hexagonal Ta4AuC2As [P-6m2], +1.6% equibiaxial strain in (0001) by LDA (VWN) -> near-Fermi-level density of states (DOS, window half-width ≈ 0.2 eV) 0.320 states/eV per atom
monoclinic Ca2RuIrO6 [C2/m] by DFT-LDA -> near-Fermi-level density of states (DOS, window half-width ≈ 0.2 eV) 0.763 states/eV per atom, highest spin magnetic moment among all atomic sites 0.000 μ_B
monoclinic Sc4GeAsTe2 [P2/m] by GGA-PBEsol -> near-Fermi-level density of states (DOS, window half-width ≈ 0.2 eV) 0.327 states/eV per atom, arithmetic mean of the Voigt and Reuss shear moduli 48.11 GPa, Young's modulus (Voigt–Reuss–Hill average) 119.6 GPa, Poisson's ratio (Voigt–Reuss–Hill average) 0.243, longitudinal sound speed in the polycrystalline material 5.105 km s⁻¹, transverse elastic wave velocity in the polycrystal 2.974 km s⁻¹
trigonal TaZr2S2Se4 [P3m1] by r²SCAN-L -> near-Fermi-level density of states (DOS, window half-width ≈ 0.2 eV) 0.401 states/eV per atom
orthorhombic PdCoNiSi6 [Imm2] by GGA-PBEsol -> near-Fermi-level density of states (DOS, window half-width ≈ 0.2 eV) 0.170 states/eV per atom
cubic IrRu7 [Fm-3m], with the lattice vectors of IrCo7 by r²SCAN -> near-Fermi-level density of states (DOS, window half-width ≈ 0.2 eV) 0.733 states/eV per atom
orthorhombic Pt3RuNi4 [Pmm2] by GGA-PBEsol -> near-Fermi-level density of states (DOS, window half-width ≈ 0.2 eV) 1.582 states/eV per atom, spin polarization near the Fermi level -40.26 %, arithmetic mean of the Voigt and Reuss shear moduli 98.92 GPa, Young's modulus (Voigt–Reuss–Hill average) 263.3 GPa, highest spin magnetic moment among all atomic sites 0.644 μ_B, Poisson's ratio (Voigt–Reuss–Hill average) 0.331
monoclinic In2BiSb [P21/m], -0.75% equibiaxial strain in (100) by r²SCAN (remark: doubtful: it relaxed to a cell whose proportions differ from the given one's by over 8%) -> near-Fermi-level density of states (DOS, window half-width ≈ 0.2 eV) 0.274 states/eV per atom, E_strain 0.232 meV per atom, average in-plane stress (tensile positive) -0.282 GPa
TiTaNiSi3 [Amm2] by GGA-PBEsol -> near-Fermi-level density of states (DOS, window half-width ≈ 0.2 eV) 0.586 states/eV per atom
trigonal TaNbVN3 [P3m1], +1.5% equibiaxial strain in (0001) by GGA-PBEsol -> near-Fermi-level density of states (DOS, window half-width ≈ 0.2 eV) 0.149 states/eV per atom, E_strain 10.20 meV per atom, average in-plane stress (tensile positive) 11.06 GPa
cubic NiCo2 [Fd-3m], with the lattice vectors of RhCo2 by DFT-LDA -> near-Fermi-level density of states (DOS, window half-width ≈ 0.2 eV) 1.660 states/eV per atom, spin polarization near the Fermi level -77.08 %, highest spin magnetic moment among all atomic sites 1.733 μ_B
Fe2Si [P-62m] by PBEsol+SOC -> near-Fermi-level density of states (DOS, window half-width ≈ 0.2 eV) 0.690 states/eV per atom, highest spin magnetic moment among all atomic sites 2.173 μ_B, largest magnitude of the atomic orbital moment μ_L 0.057 μ_B
tetragonal ScVIr6 [P4/mmm], +2.25% shear, axes [100] and [001] by GGA-PBEsol -> near-Fermi-level density of states (DOS, window half-width ≈ 0.2 eV) 0.756 states/eV per atom, E_strain 5.430 meV per atom, shear stress component 5.428 GPa
SrCaP4 [C2], at 1 GPa by HSE12 (remark: doubtful: the k-mesh, or the interpolation on it, may be too coarse) -> near-Fermi-level density of states (DOS, window half-width ≈ 0.2 eV) 0.143 states/eV per atom
SnHfS3Te [P3m1] by DFT-LDA -> near-Fermi-level density of states (DOS, window half-width ≈ 0.2 eV) 0.313 states/eV per atom
Pt8Cu [I4/mmm], on the lattice of Rh8Cu by HSE12 -> near-Fermi-level density of states (DOS, window half-width ≈ 0.2 eV) 0.535 states/eV per atom
tetragonal MnCdGe2As4 [I-4] by DFT-LDA -> near-Fermi-level density of states (DOS, window half-width ≈ 0.2 eV) 0.170 states/eV per atom, spin polarization near the Fermi level -29.89 %, highest spin magnetic moment among all atomic sites 3.933 μ_B
rhombohedral La4Zn2In [R-3m] by r²SCAN -> near-Fermi-level density of states (DOS, window half-width ≈ 0.2 eV) 1.024 states/eV per atom, arithmetic mean of the Voigt and Reuss shear moduli 9.53 GPa, Young's modulus (Voigt–Reuss–Hill average) 26.37 GPa, elastic constant C11 57.16 GPa, elastic constant C12 40.48 GPa, elastic constant C13 16.07 GPa
tetragonal TiAg3 [P4/nmm] by r²SCAN -> near-Fermi-level density of states (DOS, window half-width ≈ 0.2 eV) 0.324 states/eV per atom
monoclinic NbZrW2C4 [P2/m] by HISS -> near-Fermi-level density of states (DOS, window half-width ≈ 0.2 eV) 0.260 states/eV per atom
orthorhombic Ti2VSi3 [Amm2], +1% equibiaxial strain in (010) by AM05 -> near-Fermi-level density of states (DOS, window half-width ≈ 0.2 eV) 0.638 states/eV per atom, E_strain 1.883 meV per atom, average in-plane stress (tensile positive) 2.253 GPa
hexagonal Zr2NiSbP [P63/mmc] by r²SCAN -> near-Fermi-level density of states (DOS, window half-width ≈ 0.2 eV) 0.593 states/eV per atom
orthorhombic Pt3Fe3Cu2 [Cmmm] by DFT-LDA -> near-Fermi-level density of states (DOS, window half-width ≈ 0.2 eV) 0.793 states/eV per atom, spin polarization near the Fermi level -56.90 %, highest spin magnetic moment among all atomic sites 2.947 μ_B
Ti5Ge2Si3 [P2/m], at 4.5 GPa by revTPSS (remark: doubtful) -> near-Fermi-level density of states (DOS, window half-width ≈ 0.2 eV) 0.516 states/eV per atom
tetragonal Fe4PtPd2Ni3 [P4mm] by r²SCAN+SOC -> near-Fermi-level density of states (DOS, window half-width ≈ 0.2 eV) 0.724 states/eV per atom, highest spin magnetic moment among all atomic sites 3.066 μ_B, largest magnitude of the atomic orbital moment μ_L 0.053 μ_B
Ti2TaVGe2 [Immm] by HSE -> near-Fermi-level density of states (DOS, window half-width ≈ 0.2 eV) 0.367 states/eV per atom
tetragonal LaNiCuSi2 [P4/nmm], +1% equibiaxial strain in (001) by MS-PBEl -> near-Fermi-level density of states (DOS, window half-width ≈ 0.2 eV) 0.387 states/eV per atom
orthorhombic CuAl [Cmcm] by r²SCAN -> near-Fermi-level density of states (DOS, window half-width ≈ 0.2 eV) 0.249 states/eV per atom, average band velocity magnitude at E_F 10.75 10⁵ m/s
UPtGe [P-62m] by GGA-PBEsol -> near-Fermi-level density of states (DOS, window half-width ≈ 0.2 eV) 1.938 states/eV per atom, spin polarization near the Fermi level 67.16 %, highest spin magnetic moment among all atomic sites 1.957 μ_B
cubic Zr2Ru6C [Fm-3m] by DFT-LDA -> near-Fermi-level density of states (DOS, window half-width ≈ 0.2 eV) 0.886 states/eV per atom
Ir3Si2 [P-3m1], -2% biaxial strain in the (0001) plane by LDA (VWN) -> near-Fermi-level density of states (DOS, window half-width ≈ 0.2 eV) 0.210 states/eV per atom
monoclinic NiAl2 [C2/m], +0.75% equibiaxial strain in (100) by DFT-LDA -> near-Fermi-level density of states (DOS, window half-width ≈ 0.2 eV) 0.400 states/eV per atom, E_strain 1.042 meV per atom, average in-plane stress (tensile positive) 1.736 GPa